DFT results

optB86b-vdW gives InAl4GaN6 in Cm (remark: doubtful: it includes the strain energy of another functional's geometry) an energy of mixing from InGa5N6 and InAl5N6 in the Cm structure of -5.412 meV/atom.